Formula; Case; Theory; Remark; Result
bilayer of α-In2Se3-type In2S3 (fourfold side up) on α-In2Se3-type In2S3 (fourfold side down) sliding from AbBcA BcAaB to AbBcA CaBbC stacking; sites lettered from the bottom, anions in capitals; optB86b-vdW; "not checked against measurements; this method probably binds layers somewhat too strongly"; interlayer binding energy (in AbBcA BcAaB stacking) 20.11 meV/Å²
TaCl adsorbed on Si-terminated TaSi2(10-12) precovered with 15.7 Si per nm²; 1.53 nm² cell; optB88-vdW//rev-vdW-DF2; "the same calculation in rev-vdW-DF2 missed its lab check on clean surfaces; an adsorbed state may be short-lived; the layer has a lower arrangement that the search missed; the layer is metastable"; E_form (ref. Ta(s), HCl(g), H2(g)) -2.36 eV
monoclinic HfO2; W interstitial, net spin 0 μB at charge +6 and 1 μB at charge +5; DD-r2SCAN; "an unsure charge correction; such values missed their lab check"; "reorganisation energy λ for q = +6, starting at the q = +5 equilibrium geometry 0.96 eV; S (q = +6, from the q = +5 geometry) 24; effective phonon energy at charge +6, +6/+5 configuration coordinate 33 meV; reorganisation energy λ for q = +5, starting at the q = +6 equilibrium geometry 1.00 eV; S (q = +5, from the q = +6 geometry) 25; effective phonon energy at charge +5, +6/+5 configuration coordinate 34 meV"
monoclinic HfO2(001) on amorphous SiO2; "O atom (bonded to 3 Si at 1.79 to 1.80 Å; 4.9 Å from the defect's centre; 4.7 Å into the amorphous SiO2 from the interface) at an O vacancy (charge +2; 2.0 Å into the amorphous SiO2 from the interface) in a stack"; PBEsol ΔSCF on HSE06 geometries; "atoms' shifts narrowly missed their lab check; one small model of the interface; atoms move off their sites; includes this model's interface dipole"; "O 1s core-level shift (CLS) referenced to the mean binding energy within the m-HfO2 in the absence of the defect 4.40 eV; initial-state binding-energy shift ΔE_init of O 1s w.r.t. the interior average of pristine monoclinic-phase HfO2 3.20 eV; core-hole screening contribution to the O 1s binding energy shift, referenced to the average over interior sites of defect-free m-HfO2 1.20 eV"